DFT results

NbVIr10 (C2/m), on the lattice of ZrNbIr10 by PET-MAD-S 1.6 (machine-learned potential) => shear modulus (Hill average) 176.9 GPa, Young's modulus (Hill average) 428.4 GPa, Poisson's ratio (Hill average) 0.210, longitudinal speed of sound in a polycrystal 5.013 km/s, transverse speed of sound in a polycrystal 3.035 km/s, elastic Debye temperature 406.0 K
Pt₃NiGe₄ (Pm) by PET-OMat-S (machine-learned potential) => shear modulus (Hill average) 45.65 GPa, Young's modulus (Hill average) 123.2 GPa, Poisson's ratio (Hill average) 0.349, longitudinal speed of sound in a polycrystal 4.043 km/s, transverse speed of sound in a polycrystal 1.946 km/s, elastic Debye temperature 258.0 K
PbCd₂Se₂Te (P3m1) by PET-OMAD-S (machine-learned potential) => shear modulus (Hill average) 23.04 GPa, Young's modulus (Hill average) 60.80 GPa, elastic constant C11 82.98 GPa, elastic constant C12 41.00 GPa, elastic constant C13 43.12 GPa, elastic constant C33 84.41 GPa
Sc₄Ag₂HgAl (R3̄m), using the Sc₄Ag₂ZnAl cell parameters by hybrid DFT (HSE06) (remark: doubtful: differences from other cells or methods may come from unequal k-meshes, smearings or other settings) => shear modulus (Hill average) 38.37 GPa, Young's modulus (Hill average) 101.6 GPa, elastic constant C11 169.0 GPa, elastic constant C12 68.40 GPa, elastic constant C13 50.83 GPa, elastic constant C33 189.0 GPa
FeNi3Ag (Cmcm) by EAM (force field) => shear modulus (Hill average) 34.35 GPa, Young's modulus (Hill average) 94.09 GPa, Poisson's ratio (Hill average) 0.370, longitudinal speed of sound in a polycrystal 4.311 km/s, transverse speed of sound in a polycrystal 1.960 km/s, elastic Debye temperature 282.6 K
ordered BaN₃I₀.₅Br₀.₅ (Pm) by PET-MAD-S 1.6 (machine-learned potential) => shear modulus (Hill average) 16.37 GPa, Young's modulus (Hill average) 41.99 GPa, Poisson's ratio (Hill average) 0.283, longitudinal speed of sound in a polycrystal 3.549 km/s, transverse speed of sound in a polycrystal 1.953 km/s, elastic Debye temperature 231.7 K
In5Sn3 (P4/mmm) by PET-OMAD-S (machine-learned potential) (remark: doubtful: it relaxed to a cell whose proportions differ from the given one's by over 8%) => shear modulus (Hill average) 5.86 GPa, Young's modulus (Hill average) 16.84 GPa, elastic constant C11 59.23 GPa, elastic constant C12 32.43 GPa, elastic constant C13 43.93 GPa, elastic constant C33 43.69 GPa
PuIn₃ (Pm3̄m) by DFT (r2SCAN) (remark: not the ground state; doubtful) => shear modulus (Hill average) 35.40 GPa, Young's modulus (Hill average) 87.11 GPa, elastic constant C11 98.39 GPa, elastic constant C12 31.54 GPa, elastic constant C44 36.78 GPa, Poisson's ratio (Hill average) 0.230
Cu3SbTe4 (Pmm2), Aem2 order by PET-OMat-S (machine-learned potential) => shear modulus (Hill average) 9.15 GPa, Young's modulus (Hill average) 25.79 GPa, highest zone-centre vibration of the computed cell 177.9 cm⁻¹, energy relative to the I-42m order 39.80 meV/atom, Poisson's ratio (Hill average) 0.410, longitudinal speed of sound in a polycrystal 3.165 km/s
Re₃FeCo₄ (I4/mmm) by MACE-MPA-0 (machine-learned potential) => shear modulus (Hill average) 146.8 GPa, Young's modulus (Hill average) 371.9 GPa, highest zone-centre vibration of the computed cell 235.8 cm⁻¹, Poisson's ratio (Hill average) 0.267, longitudinal speed of sound in a polycrystal 5.625 km/s, transverse speed of sound in a polycrystal 3.172 km/s
MgSc₃O (Pm3̄m) by SevenNet-0 (machine-learned potential) => shear modulus (Hill average) 63.81 GPa, Young's modulus (Hill average) 166.8 GPa, elastic constant C11 241.8 GPa, elastic constant C12 95.25 GPa, elastic constant C44 58.17 GPa, Poisson's ratio (Hill average) 0.307
Pd₂NiGe₄ (R3̄m) by SevenNet-l3i5 (machine-learned potential) => shear modulus (Hill average) 17.22 GPa, Young's modulus (Hill average) 49.03 GPa, elastic constant C11 112.7 GPa, elastic constant C12 97.29 GPa, elastic constant C13 98.01 GPa, elastic constant C33 182.1 GPa
AlO₂ (P1̄) by r2SCAN+D3(BJ) => shear modulus (Hill average) 30.54 GPa, Young's modulus (Hill average) 77.66 GPa, Poisson's ratio (Hill average) 0.272
ordered Hf₀.₅Zr₀.₅Fe₂ (F4̄3m) by PET-OMat-S (machine-learned potential) => shear modulus (Hill average) 64.19 GPa, Young's modulus (Hill average) 162.8 GPa, elastic constant C11 188.6 GPa, elastic constant C12 81.54 GPa, elastic constant C44 72.45 GPa, Poisson's ratio (Hill average) 0.269
ordered Cd₀.₆Hg₀.₄Se₀.₈Te₀.₂ (Imm2) by Stillinger-Weber (force field) => shear modulus (Hill average) 23.06 GPa, Young's modulus (Hill average) 59.97 GPa, Poisson's ratio (Hill average) 0.300, longitudinal speed of sound in a polycrystal 3.457 km/s, transverse speed of sound in a polycrystal 1.848 km/s, elastic Debye temperature 199.9 K
Sr₂LaSnO (P4/mmm) by SevenNet-0 (machine-learned potential) => shear modulus (Hill average) 21.14 GPa, Young's modulus (Hill average) 55.67 GPa, elastic constant C11 71.28 GPa, elastic constant C12 30.84 GPa, elastic constant C13 39.14 GPa, elastic constant C33 107.2 GPa
ordered Sn₀.₂Ge₀.₇Si₀.₁ (Cm) by PET-OMAD-S (machine-learned potential) => shear modulus (Hill average) 31.70 GPa, Young's modulus (Hill average) 80.64 GPa, Poisson's ratio (Hill average) 0.272, Vickers hardness (empirical estimate) 4.787 GPa, longitudinal speed of sound in a polycrystal 4.400 km/s, transverse speed of sound in a polycrystal 2.463 km/s
Cd₄Zn₂S₃Te₃ (P3m1) by SOGGA => shear modulus (Hill average) 17.64 GPa, Young's modulus (Hill average) 47.77 GPa, elastic constant C11 83.77 GPa, elastic constant C12 41.67 GPa, elastic constant C13 37.10 GPa, elastic constant C33 91.30 GPa
Zr₃Ta₅N₈ (Amm2) by MACE-MPA-0 (machine-learned potential) => shear modulus (Hill average) 151.4 GPa, Young's modulus (Hill average) 390.9 GPa, Poisson's ratio (Hill average) 0.291, longitudinal speed of sound in a polycrystal 6.551 km/s, transverse speed of sound in a polycrystal 3.558 km/s, elastic Debye temperature 528.3 K
Nb₄SnC₃ (P6₃/mmc) by PET-OMAD-S (machine-learned potential) => shear modulus (Hill average) 102.2 GPa, Young's modulus (Hill average) 261.4 GPa, elastic constant C11 332.4 GPa, elastic constant C12 119.0 GPa, elastic constant C13 143.1 GPa, elastic constant C33 298.4 GPa
MgAu₅P (P4/mmm) by SevenNet-l3i5 (machine-learned potential) => shear modulus (Hill average) 12.16 GPa, Young's modulus (Hill average) 35.13 GPa, elastic constant C11 134.6 GPa, elastic constant C12 97.98 GPa, elastic constant C13 91.63 GPa, elastic constant C33 116.6 GPa
Ag₉Pd (P4/m) by SevenNet-0 (machine-learned potential) => shear modulus (Hill average) 17.51 GPa, Young's modulus (Hill average) 49.47 GPa, elastic constant C11 113.5 GPa, elastic constant C12 82.53 GPa, elastic constant C13 87.60 GPa, elastic constant C33 110.1 GPa
Sr₂GaNbO₆ (I4/m) by DFT-PBEsol => shear modulus (Hill average) 58.44 GPa, Young's modulus (Hill average) 157.4 GPa, elastic constant C11 288.4 GPa, elastic constant C12 88.38 GPa, elastic constant C13 125.3 GPa
CNAS (Ca₃Al₃Si₂NbO₁₄) by DFT (r2SCAN) => shear modulus (Hill average) 51.12 GPa, Young's modulus (Hill average) 133.3 GPa, elastic constant C11 163.2 GPa, elastic constant C12 74.41 GPa, elastic constant C13 80.49 GPa
Heusler ZrPd₂In by SevenNet-l3i5 (machine-learned potential) => shear modulus (Hill average) 26.85 GPa, Young's modulus (Hill average) 75.81 GPa, elastic constant C11 159.3 GPa, elastic constant C12 135.7 GPa, elastic constant C44 46.15 GPa, Poisson's ratio (Hill average) 0.412
MgGa2Te4 (Ama2) by DFT-PBEsol => shear modulus (Hill average) 14.22 GPa, Young's modulus (Hill average) 36.60 GPa, Poisson's ratio (Hill average) 0.287, longitudinal speed of sound in a polycrystal 3.064 km/s, transverse speed of sound in a polycrystal 1.675 km/s
LaAgZn2Si (Imm2) by PET-OMAD-S (machine-learned potential) => shear modulus (Hill average) 40.15 GPa, Young's modulus (Hill average) 104.1 GPa, Poisson's ratio (Hill average) 0.297, longitudinal speed of sound in a polycrystal 4.407 km/s, transverse speed of sound in a polycrystal 2.370 km/s, elastic Debye temperature 296.1 K
BaSr4La (Amm2) by PET-OMat-S (machine-learned potential) => shear modulus (Hill average) 4.79 GPa, Young's modulus (Hill average) 12.73 GPa, Poisson's ratio (Hill average) 0.329, longitudinal speed of sound in a polycrystal 2.378 km/s, transverse speed of sound in a polycrystal 1.202 km/s, elastic Debye temperature 107.3 K
SrMoWS₆ (C2/c) by PET-OMAD-S (machine-learned potential) => shear modulus (Hill average) 17.29 GPa, Young's modulus (Hill average) 46.75 GPa, highest zone-centre vibration of the computed cell 433.0 cm⁻¹, energy relative to the C2 order 0.124 meV/atom, Poisson's ratio (Hill average) 0.352, longitudinal speed of sound in a polycrystal 4.100 km/s
LuRu2GeC (Cmcm) by PET-OMat-S (machine-learned potential) => shear modulus (Hill average) 50.41 GPa, Young's modulus (Hill average) 137.6 GPa, Poisson's ratio (Hill average) 0.364, longitudinal speed of sound in a polycrystal 4.869 km/s, transverse speed of sound in a polycrystal 2.250 km/s, elastic Debye temperature 303.3 K
KCd₂Zn₂As₃ (R3̄m) by MACE-MPA-0 (machine-learned potential) => shear modulus (Hill average) 15.77 GPa, Young's modulus (Hill average) 41.20 GPa, elastic constant C11 80.84 GPa, elastic constant C12 30.62 GPa, elastic constant C13 17.97 GPa, elastic constant C33 43.88 GPa
CaLu2O4 (Fd-3m) by DFT-PBEsol => shear modulus (Hill average) 50.48 GPa, Young's modulus (Hill average) 133.9 GPa, elastic constant C11 173.3 GPa, elastic constant C12 105.5 GPa, elastic constant C44 65.93 GPa